crystal & symmetry & case & theory & result \\
\hline
CGeSi2 & Pmn21, #31 & +2.4% uniaxial strain along [010], other dimensions held & DFT (PBEsol) & DOS within ~0.2 eV of E_F 0.188 states/eV per atom; E_strain 6.443 meV per atom; uniaxial stress σ (positive in tension) 5.307 GPa \\
Al4GeO8 & C2/m, #12 & - & r2SCAN+D3(BJ)-ATM & ε_∞ (isotropic average) 3.028; n_avg (long-wavelength limit, mean over directions) 1.740 \\
AgGa3In2S4Se4 & P2, #3 & - & DFT (r2SCAN) & average volume per atom 25.0 A^3/atom \\
HfInNbZn & P4mm, #99 & - & DFT-LDA & formation energy from the elements -0.14 eV/atom \\